compound; symmetry; system; functional; remark; result
Ni3InSn2; P6/mmm; neutral In vacancy, 36-atom cell; optB88-vdW; -; density of electronic states g(E) within roughly 0.4 eV on either side of the Fermi level 0.491 states/eV per atom
Sr2CoNbO6; Fm-3m; Cl substituting for O, 1 in 24; HSE06 hybrid DFT; -; "computed gap between the highest occupied and lowest unoccupied levels 0.419 eV; total spin magnetic moment of the cell 15 Bohr magnetons; largest local spin magnetic moment μ_spin 3.183 Bohr magnetons"
Ba3InGaSn2; Imm2; -; r2SCAN meta-GGA; -; density of electronic states g(E) within roughly 0.4 eV on either side of the Fermi level 0.375 states/eV per atom
YScO3; Pnma; Sr substituting for Sc, 1 in 8; r2SCAN meta-GGA; -; "cell parameter a 5.750 angstrom; unit-cell parameter b 8.090 angstrom; c lattice constant 5.491 angstrom; mean distance between the dopant and its 6 nearest neighbours 2.383 angstrom; relative change in volume per atom 4.259 %"
W2RuSe4; P-1; (100) surface plane, 13.1 Å thick film; HSE06 hybrid DFT; -; computed minimum vertical band gap 1.259 eV
Ga7Te10; R32; Ga-site Zr (Zr_Ga) (site 1 of 3), 1 of 14 replaced; HSE06 hybrid DFT; doubtful; "computed largest energy gap near the Fermi level 0.941 eV; computed gap between the highest occupied and lowest unoccupied levels 0.941 eV"
ZrCo4Ge6; I-42m; -; r2SCAN+rVV10; -; V/N 15 Å3/atom
Ti5Se4; I4/m; Bi substituting for Ti (7-fold site), 20% Bi; optB88-vdW; -; density of electronic states g(E) within roughly 0.4 eV on either side of the Fermi level 0.794 states/eV per atom
NiCu2Al3; P4/mmm; -; HSE03; -; density of electronic states g(E) within roughly 0.2 eV on either side of the Fermi level 0.162 states/eV per atom
ScAl2Si; I-4m2; -; PET-MAD-S 1.6 (machine-learned potential); -; "elastic stiffness coefficient c44 74.95 GPa; Poisson's ratio (Hill) 0.193; polycrystalline longitudinal sound velocity 7.575 km s⁻¹; S-wave velocity of the polycrystalline material 4.672 km s⁻¹; Debye temperature from elastic constants 602.6 K"
Sc5Se4; I4/m; neutral Se vacancy, 27-atom cell, Sc-rich; r2SCAN meta-GGA; -; ΔE_f 1.3 eV
VIr3In2; P4/mmm; -; SevenNet-0 (machine-learned potential); -; V/N 16 Å3/atom
Ag6AsPS6; R3; -; MACE-MPA-0 (machine-learned potential); doubtful: it relaxed to a cell whose proportions differ from the given one's by over 8%; formation energy per atom -0.1 eV/atom
NbWS3Se; Pm; -; TM; -; density of electronic states g(E) within roughly 0.2 eV on either side of the Fermi level 0.419 states/eV per atom
Mg2SnSiN4; I-42m; -; r2SCAN meta-GGA; -; formation energy per atom -0.9 eV/atom
Mg4CdTe5; R3m; (11-20) surface plane, 6.8 Å thick film; vdW-DF-C09; -; E_vac − E_VBM 5.6 eV